Formula, Symmetry, Case, Theory, Result
Sr2PdZnAl6, R-3, -, HSE12s, density of states N(E) averaged over approximately EF ± 0.4 eV 0.238 states/eV per atom
Pt3Au2, -, "(0001) film, about 12 Å thick ({111} on the underlying cubic axes), with Pd for the outermost Pt", vdW-DF3-opt2, calculated energy gap 0.00 eV
Fe2P(001) surface, Pnma, t_film = 12.9 Å, PET-OMat-S (machine-learned potential), E_surf 2.07 J/m2
TeAsCl, Cmc21, -, HSE06+D3, a-axis lattice constant 3.870 angstrom; b lattice parameter 6.703 angstrom; unit-cell edge length c 12.44 angstrom; ρ 4.898 g/cm3; average nearest-neighbor distance 2.743 angstrom; avg. distance from As to its 6 NNs 2.746 angstrom